Simulation summary

InZn in Fd3̄m, cubic | TPSS (remark: doubtful) | mean Fermi velocity: 13.10 10⁵ m/s
ordered Ba₀.₅Ca₀.₅ in P3̄m1, trigonal | HSE03+SOC (remark: doubtful) | mean Fermi velocity: 2.685 10⁵ m/s